First-principles data

When TiVO4 [P21/c] (-1.5% biaxial strain in the (001) plane) is calculated with WC, the magnetic moment is 0.17 μB per atom.
We ran PBE+U on ErGd2Pt2Al9 [Immm] and found that its enthalpy of formation is -0.68 eV/atom.
When Sr2ScNbO6 [Amm2] is calculated with PBEsol, the electron effective mass is 1.20 m_e.
When a 2D sheet of MoS2 (molybdenum(IV) sulfide) (-1% uniaxial strain along a shortest lattice vector) is calculated with r2SCAN, the electron affinity is 4.30 eV.
We ran PET-MAD-S 1.6 (machine-learned potential) on SbCoS3 [P4mm] (at 5 GPa) and found that its mean atomic volume is 18.1 Å³ per atom.
We ran LDA on RbPbBr3 (rubidium lead tribromide) [Pm-3m] (at 2 GPa) and found that its lowest optical-branch frequency at the BZ center (negative for an imaginary mode) is -39.65 cm-1.
We ran PET-OMAD-S (machine-learned potential) on MoN (molybdenum mononitride) [P63/mmc] (+1.6% biaxial strain in the (0001) plane) and found that its energy relative to the unstrained structure is 8.940 meV atom⁻¹ and its mean biaxial stress (tension positive) is 8.935 GPa.
We ran LAK on LiAg6Cd [P4/mmm] (remark: doubtful: it includes the strain energy of another functional's geometry) and found that its enthalpy of formation is 0.04 eV/atom.